Simulation summary

AlCl3 on the (111) surface of nickel
functional: rev-vdW-DF2
remark: this method missed its lab check on binding energies; some starts fell apart, so it may be short-lived
ΔG_ads (harmonic approximation, 200 °C, 10 Pa): -0.60 eV
ΔG_ads (harmonic approximation, 300 °C, 10 Pa): -0.36 eV
ΔG_ads (harmonic approximation, 400 °C, 10 Pa): -0.12 eV

[Ce(CHO2)(H2O)7]²⁺(aq), dodecahedral, doublet, ligand bound by 1 carboxyl O; ligand, in any protonation state: formate
functional: ωB97M-V/SMD//B3LYP-D4 with no outer waters
orbital energy of the HOMO: -9.150 eV
E_LUMO (possibly a diffuse state): 0.251 eV
ΔG_solv (implicit solvent): -1014.8 kJ mol⁻¹
dipole moment (origin at the center of mass): 21.28 D

gaseous MgCp(OSiMe3), name: (cyclopentadienyl)(trimethylsiloxo)magnesium
functional: binary-encounter-Bethe (BEB) theory on G0W0 levels//ωB97X-D3(BJ)
remark: not checked against measurements
total cross section for ionization by electron impact at 70 eV: 29.3 Å²
total cross section for ionization by electron impact at 100 eV: 28.2 Å²
total cross section for ionization by electron impact at 200 eV: 22.0 Å²
total cross section for ionization by electron impact at 500 eV: 12.8 Å²
total cross section for ionization by electron impact at 1000 eV: 7.69 Å²

Cu-for-Mo substitution at the coincidence interface of Ti(0001) on tetragonal MoSi2(110), one solute atom per 0.71 nm², matched at 4:9 surface cells, rotated by 0.1°, Ti strained by 2.8% and 2.5%
functional: RPBE
remark: the same calculation in r2SCAN missed its lab check; an idealized interface, with no sites tried inside the Ti; the conductor would break within itself first
Δ(2γ_int) per solute atom in the Rice-Wang model, solute on the Ti fracture surface (negative = embrittling): 0.76 eV

Sr-doped antipolar orthorhombic Pbca HfO2 with 6.25% Sr on the cation sites and 3.12% charge-compensating O vacancies on the O sites, clamped to the polar phase's (111) plane at 0% biaxial strain, in its own lowest orientation, one quasi-random Hf30Sr2O62 cell
functional: r²SCAN+rVV10
V/N_cation: 33.74 Å^3
in-plane film stress, averaged over the two in-plane directions (tensile > 0): 2.0 GPa

a-InGaZnO (In:Ga:Zn = 2:3:1), Zn atom (bonded to 4 O; to 3 O without the defect; 2.38 Å from the defect) at interstitial H (charge -1; as a hydroxyl; nearest metals Zn at 2.4 Å, Zn at 2.5 Å, In at 2.6 Å, Ga at 2.9 Å and Ga at 3.3 Å)
functional: HSE06 on r²SCAN geometries
remark: such values missed their lab check; a learned potential made the glass; metals trap two of the electrons, and in HSE06 such forms are almost never as stable as charge +1; includes a lasting rearrangement of the glass
⁶⁷Zn quadrupolar coupling constant C_Q: 29.0 MHz

Ga vacancy near the interface of SiO2 on the polar faces of GaN, 6.0 Å into the GaN from interface 1, the Ga face, (0001), of GaN against SiO2, at a site bonded to 4 N
functional: r2SCAN
remark: one site in one model; the defect moves or rebonds away from this site; not converged with the cell's size; an unsure charge correction; the same calculation in HSE06 missed its lab check
effective correlation energy U (negative for negative-U behavior), charge state +3: 0.94 eV
effective correlation energy U (negative for negative-U behavior), charge state +2: -0.33 eV

W in Im-3m, Ru on W's site at the top of the slip by 1/2[11-1] on (112)
functional: r2SCAN
remark: not checked against measurements
segregation energy at the site closest to the fault plane (negative = bound): -0.977 eV